First-principles data

| formula | space group | case | method | remark | result |
|---|---|---|---|---|---|
| rhombohedral Pb7S5Se2 | #166 | - | r2SCAN meta-GGA | doubtful | mean electron effective mass 0.17 m_e |
| monoclinic InAl3P2Sb2 | #8 | ε_biax = +2% in the (001) plane | r2SCAN+SOC | - | volume 26.4 Å³/atom |